We ran HSE on the neutral In vacancy (V_In) in BaAuZnIn (space group R3m, No. 160) (32-atom cell) and found that its density of electronic states g(E) within roughly 0.4 eV on either side of the Fermi level is 0.559 states/eV per atom.

We ran PET-MAD-S 1.6 (machine-learned potential) on Cu2ZnGeTe3Se (space group Cm, No. 8) and found that its bulk modulus is 54 GPa.

When the neutral Zn vacancy (V_Zn) in TaPd9Zn2 (space group P4/mmm, No. 123) (48-atom cell, from the pure elements) is calculated with r2SCAN+SOC (remark: doubtful: it includes the strain energy of another functional's geometry), the E_f is 2.6 eV.

We ran PBEsol+SOC on FrMnCl3 (space group P63/mmc) and found that its highest spin moment of any atom is 4.415 μ_B and its maximum magnitude of the site-projected orbital moment is 0.003 μ_B.